Computed values

[HSE06 at r2SCAN's lattice] 4H-SiC [P63mc], B on C's site next to interstitial F, 4H polytype, charge +1, Cs symmetry: bond length r(B–F) in the defect centre = 1.425 Å